Calculated properties

Compound; Case; Functional; Remark; Segregation energy from its most stable site in bulk Ir (negative if bound) [eV]
Th diffusion along the coincidence interface of Ir(111) with Si-terminated 3C-SiC(111); matched at 4:3 surface cells, rotated by 30°, SiC strained by 1.9% and 1.9%; GGA-PBEsol; "the same calculation in r2SCAN missed its lab check; an idealized interface"; -1.79
intergranular diffusion of Cu in fcc Ir along the (321)[1̄11] symmetric tilt CSL boundary (Σ7); -; RPBE; the same calculation in r2SCAN missed its lab check; -0.15